Calculated properties

We ran rev-vdW-DF2 on an ordered monolayer of the phosphonic acid C11H25O3P (R-PO(OH)2 → RPO3H* + ½ H2, R = undecyl) on adsorbate-free Cu(100) surface (coverage 4.51 molecules nm⁻², 2 per surface cell) (remark: not checked against measurements) and found that its per-molecule reaction energy ΔE$_r$ (from the uncoated surface and gaseous reactant, ΔE$_r$ < 0 favorable) is -2.59 eV, its areal reaction energy ΔE/A (uncoated surface and gas as reference, ΔE < 0 favorable) is -11.7 eV/nm² and its work function of the bare surface is 4.81 eV.
When MoOF4 adsorbed on amorphous TiO$_2$ film surface with an areal OH density of 4.1/nm² (1.46 nm² supercell, gas pressure 10 Pa) is calculated with transition-state theory on rev-vdW-DF2//r2SCAN+rVV10 (remark: not checked against measurements; one patch of a glass that a learned potential made), the log10(equilibrium coverage) of the molecularly adsorbed species at 250 °C, as a fraction of sites and with reactions neglected is -4.2.
We ran transition-state theory on r2SCAN+rVV10 on the reaction Si-H* + HfCp2Cl2 → Si-Hf(C5H5)Cl2* + CpH (HfCp2Cl2 = dichlorobis(cyclopentadienyl)hafnium) on dimerized Si(100)-(2×1) surface saturated with one H atom per dimer atom (1.18 nm² supercell, gas pressure 10 Pa) (remark: this method missed its lab check on sticking probabilities; with estimated vibrations) and found that its log10(A / s⁻¹) for the reaction from the adsorbed state at 250 °C is 12.1 and its log10 of the first-order rate constant for reaction of the adsorbed species, in s⁻¹, at 250 °C is -8.4.
We ran one-shot HSE06 on r2SCAN+rVV10 orbitals and geometries on a slab model of the orthorhombic Pca21 HfO$_2$ (011) surface (free-standing, 4 cation layers) (P along c, adsorption of 1 OH⁻ on the P+ surface and 1 H⁺ on the P− surface per 37 Å²) (remark: not checked against measurements; sensitive to the arrangement of H) and found that its IE shift vs. bare film (from bulk E$_v$, avg. of both faces) is 0.14 eV.
We ran r2SCAN on r2SCAN+rVV10 geometries on intact adsorbed 3-hexyne on (0001) surface of ruthenium with every fcc hollow occupied by one hydrogen atom (adsorbate coverage of 0.99 per nm²) (remark: at best metastable, as a reacted form is lower; a bond of the surface opens) and found that its Φ (with adsorbate) is 4.13 eV.
We ran r2SCAN with half a core hole on an O atom (neighbours Ga at 1.79 Å (which has 3 O), In at 2.14 Å (5 O), In at 2.25 Å (6 O); 1.99 Å from the defect) at an O vacancy (charge +2; the missing O was bonded to 1 In and 2 Ga; nearest metals Ga at 2.2 Å, In at 2.5 Å, Ga at 2.7 Å, Ga at 3.2 Å and In at 3.7 Å) in amorphous phase of InGaZnO$_4$ (3 K/ps quench) (1 eV broadening, energies calibrated against the measured ZnO peak) (remark: such values missed their lab check; a learned potential made the glass; includes a lasting rearrangement of the glass) and found that its O K-edge onset energy (σ = 0.25 Mb) is 531.58 eV, its absorption-weighted mean photon energy ⟨E⟩ at the O K edge from 528 to 548 eV is 538.38 eV, its oxygen K-edge absorption peak energy (1st of 3 peaks) is 533.3 eV, its O K-edge NEXAFS peak energy (2nd peak out of 3) is 538.0 eV and its position of the 3rd of 3 oxygen K-edge X-ray absorption peaks is 544.5 eV.
When an O vacancy (charge +1; the missing O was bonded to 4 In; nearest metals In at 2.0 Å, In at 2.2 Å, In at 2.3 Å, In at 3.0 Å and Ga at 3.2 Å) in non-crystalline In-Ga oxide of metal composition In:Ga = 3:1 is calculated with r²SCAN (remark: not checked against measurements; a learned potential made the glass; it may ionize in a larger cell; this form is never the stable one in HSE06), the root-mean-square width of the entire electron spin resonance spectrum arising from indium, gallium and hydrogen hyperfine interactions is 547.3 mT, the standard deviation of the full EPR spectrum due to In, Ga and H hyperfine splittings excluding the largest-contributing nucleus is 56.4 mT and the fractional spin participation ratio in a supercell of approximately 180 atoms is 0.045.
We ran RPBE//r2SCAN+rVV10 on the reaction C5H14NSi* + NH3 → SiMe3(NMe2) + NH2* at a full inhibitor layer of (dimethylamino)trimethylsilane (bound by SiMe3(NMe2) → SiC5H14N* + ½ H2; 2.0 per nm²) on W(110) (clean surface) (1.48 nm² supercell) (remark: r2SCAN+rVV10 missed its lab check on layers' densities and losses; includes a rearrangement of the surface) and found that its ΔE‡ (from the adsorbed state) is 1.60 eV.
We ran RPBE//rev-vdW-DF2 on CH$_2$CHCH adsorbed on Mo(110) with an O precoverage of 9.1 nm⁻² (surface cell area 1.75 nm²) (remark: the same calculation in rev-vdW-DF2 missed its lab check on clean surfaces; the clean surface's cell may differ in width) and found that its adsorption energy penalty vs. the clean surface (positive = weaker binding) is 1.19 eV.
We ran LAK on r2SCAN geometries on an In atom (neighbours O at 2.15, 2.16, 2.19, 2.22, 2.27 and 2.29 Å; nearest metal Ga at 2.99 Å; 7.05 Å from the defect) at an O vacancy holding one H (charge 0; as H on metal; the missing O was bonded to 1 In and 2 Ga; nearest metals Ga at 1.9 Å, Ga at 1.9 Å, Zn at 3.0 Å, Ga at 3.1 Å and Ga at 3.2 Å) in amorphous In-Ga-Zn oxide (In:Ga:Zn = 1:2:1) (remark: a learned potential made the glass; this form is never the stable one in HSE06) and found that its s-projected atomic spin population (PAW sphere) is 0.006 electrons, its on-site p spin magnetisation within the PAW radius is 0.003 electrons and its d spin density integrated over the atom's PAW sphere is 0.001 electrons.
When H interstitial near the amorphous HfO$_2$/amorphous SiO$_2$ interface (site in a-SiO$_2$ at 2.3 Å from interface no. 2, bound to 1 O in the +1 state and to 1 Si in the -1 state) is calculated with HSE06 (remark: one site in one model; a metastable level; includes a wider rearrangement of the stack; the H stays a proton, with its electrons on the stack's own atoms; its depth differs with its charge; this method missed its lab check; includes rebonding), the vertical trap level E$_T$ − E$_V$(a-HfO$_2$) for charge 0 → +1 is 1.20 eV, the structural relaxation energy after vertical charging, q = 0 to q = +1 is 3.93 eV and the offset ΔQ of the potential energy minima in the configuration coordinate diagram, +1/0 is 13.9 amu^½ Å.
We ran ωB97M-V//ωB97X-D3(BJ) on the gas-phase dissociative electron attachment e⁻ + SnMe2 → SnMe + CH3⁻ (remark: not checked against measurements) and found that its thermodynamic energy threshold E$_{thr}$ at 0 K is 2.31 eV.
We ran harmonic transition-state theory on rev-vdW-DF2 on the conversion of cyclo[CH$_2$CH$_2$CH$_2$CH$_2$CH$_2$]* to cyclo[CH$_2$CH$_2$CH$_2$CH$_2$CH]* + H* over Si-terminated t-MoSi$_2$(112) (t = tetragonal) (remark: this method missed its lab check on barriers) and found that its log10 k$_{fwd}$ (s⁻¹) at 200 °C is -0.1, its log10 k$_{fwd}$ (s⁻¹) at 300 °C is 2.0, its log10 k$_{fwd}$ (s⁻¹) at 400 °C is 3.5, its log10 of the site-normalized backward rate constant in s⁻¹ at unit coverages, 300 °C is -4.5 and its log10 of the reactive uptake coefficient per gas-surface collision at T = 300 °C is -10.3.
We ran r2SCAN+rVV10 on a slab model of the orthorhombic Pca21 ZrO$_2$ (101) surface (free-standing, 8 cation layers) (c as the polar axis, negative surface decorated with H⁺ and positive surface with OH⁻, 3 of each per 1×2 cell of area 74 Å²) (remark: the same calculation in HSE06 missed its lab check; sensitive to the arrangement of H; the k-mesh can miss a band edge) and found that its bulk-based ionization potential (IP) of the positive polar face is 6.45 eV and its IP (bulk VBM, P⁻ surface) is 5.53 eV.
When the Σ83 (119)[1-10] symmetric tilt grain boundary in rock-salt ZrN is calculated with PBEsol + Landauer transport (remark: the same calculation in r2SCAN missed its lab check on pure metals' clean boundaries), the specific resistance is 1.67 fΩ m², the electron reflection coefficient R (mean) is 63.9 % and the G/A (Landauer) is 0.3836 ×10¹⁵ S/m².
We ran r2SCAN-D4//ωB97X-D3(BJ) on the gas-phase ion-pair formation e⁻ + IrMe(CO)4 → Ir(CO)4⁺ + CH3⁻ + e⁻ (remark: not checked against measurements) and found that its thermodynamic energy threshold E$_{thr}$ at 0 K is 9.41 eV.
We ran CCSD(T)//ωB97X-D3(BJ) on Br⁻ formation from gaseous CHBr by electron-induced ion-pair dissociation, leaving CH⁺ (remark: not checked against measurements; a ground state's spin is unsure; spin-contaminated) and found that its thermodynamic energy threshold E$_{thr}$ at 0 K is 10.60 eV.
We ran HSE06-D3(BJ)//r2SCAN+rVV10 on MoCl5 adsorbed on a full inhibitor layer of dichlorodimethylsilane (bound by SiMe2Cl2 + H* → SiC2H6Cl* + HCl; 2.8 per nm²), less one molecule per cell, on amorphous SiO$_2$ film surface with an areal OH density of 4.1/nm² (1.45 nm² supercell) (remark: not checked against measurements; one patch of a glass that a learned potential made; the slab has a lower form) and found that its molecular E$_{ads}$, negative for exothermic adsorption is -0.85 eV.
We ran r2SCAN-D4/SMD//B3LYP-D4 on the aqueous cleavage of the Si-O bond of Si(OH)3-OAl(OH)3⁻ (a cluster model of a silicate of Al) by HF (3 extra explicit H2O, [etchant] = 1 M, associative pathway) (remark: this method missed its lab check; includes the metal's uptake of water; the metal may hold too few waters; forms with a further bridge, which can be much lower, were left out) and found that its G(product complex) − G(separated reactants) at 25 °C is -5.8 kJ/mol.
We ran RPBE on rescaled r2SCAN geometries on an unsupported Ø 0.42 nm nanowire with [100] axial orientation, made of NiSi in Pnma, #62 (wire stoichiometry Ni$_3$Si$_3$, 6 atoms in the 1D unit cell, temperature 300 K, axial current flow) (remark: not checked against measurements; partly reconstructed from the ideal cut; gapped, so only thermal carriers conduct and the value is very unsure) and found that its ballistic conductance is 0.0411 G₀, its ballistic conductance per unit area is 0.0221 ×10¹⁵ S/m², its (G$_{bal}$/A)/(G$_{bal}$/A)_bulk is 0.0347 and its electrical conductivity normalized to the bulk value for the same constant relaxation time is 0.0092.
When gaseous RuOF3 (name: trifluorooxoruthenium) is calculated with ωB97X-D3(BJ), the Ru–O interatomic distance is 1.610 Å, the minimum Ru–F distance between central atom and ligand is 1.834 Å, the center-to-ligand d$_{max}$(Ru–F) is 1.845 Å, the smallest angle between two Ru–F bonds at the same Ru atom is 92 deg, the θ$_{max}$(F–Ru–F) is 109 deg and the min ∠F-Ru-O is 112 deg.
We ran optB88-vdW//rev-vdW-DF2 on the fragmentation of surface-bound MoO(NH$_2$)(OH) into surface-bound MoO(NH$_2$) and OH on the (001) face of beta-Mo$_2$N terminated by molybdenum and nitrogen (remark: this method puts whole depositions too far uphill) and found that its energy change of the surface reaction, each species adsorbed on its own is 0.05 eV.
We ran r²SCAN on an oxygen–zirconium divacancy in ordered Hf$_{0.5}$Zr$_{0.5}$O$_2$ in Pc, #7 (polar orthorhombic phase, Hf and Zr in alternate (001) planes, charge -2, on the O site with 2 Zr at 2.04 to 2.16 Å and 1 Hf at 2.13 Å, atom: O with 2 Hf at 2.06 to 2.08 Å and 1 Zr at 2.12 Å, 2.3 Å from the defect) and found that its QTAIM atomic charge of O in the ground state is -1.26 e and its defect-induced change in the Bader charge on oxygen is 0.08 e.
When cerium-doped ZrO$_2$ in the polar Pca2_1 phase, Ce on 6.25% of cation sites (lattice-matched to the polar phase's (001) plane under -1% biaxial strain, own minimum-energy orientation, cation disorder from a single Zr$_{30}$Ce$_2$O$_{64}$ SQS) is calculated with r2SCAN+rVV10, the volume per cation is 33.92 Å^3 and the σ$_∥$ (mean in-plane stress, tensile positive) is -4.6 GPa.